Calculated properties

barium monosilicide, (001)-oriented film, thickness ≈ 10 Å, La substituted for the outermost Ba / DFT-PBE (remark: doubtful) / average DOS within approximately ±0.2 eV of the Fermi level: 0.279 states/eV per atom
Li in Fm-3m, (001) surface, 15.1 Å film / WC / average DOS within approximately ±0.2 eV of the Fermi level: 0.511 states/eV per atom
RhLaGe₃(100) surface in I4mm, #107, thickness t = 4.4 Å / r2SCAN+rVV10 / average DOS within approximately ±0.2 eV of the Fermi level: 0.645 states/eV per atom
ordered MnP₀.₅As₀.₅(010) surface in Pmc2₁, #26, thickness t = 5.9 Å / DFT-PBEsol / average DOS within approximately ±0.2 eV of the Fermi level: 0.814 states/eV per atom / spin polarization P close to the Fermi level: 8.02 % / maximum local spin moment: 2.642 Bohr magnetons
WVN₂(100) surface in Imm2, #44, thickness t = 7.0 Å / r2SCAN+SOC / average DOS within approximately ±0.2 eV of the Fermi level: 0.505 states/eV per atom
FeB-type titanium monosilicide(100) surface in Pnma, #62, thickness t = 6.5 Å / DFT-PBE (remark: doubtful) / average DOS within approximately ±0.2 eV of the Fermi level: 0.594 states/eV per atom
AlCuNi₂ in Pmm2, #25 / DFT-PBEsol / average DOS within approximately ±0.2 eV of the Fermi level: 0.544 states/eV per atom / average band velocity magnitude at E_F: 3.940 10⁵ m/s / isotropic shear modulus μ (Hill approximation): 71.25 GPa / E_VRH: 188.4 GPa / ν_H: 0.322 / polycrystalline longitudinal sound velocity: 5.978 km/s
V₂B₃(001) surface in Cmcm, #63, thickness t = 7.5 Å / DFT-PBE / average DOS within approximately ±0.2 eV of the Fermi level: 0.406 states/eV per atom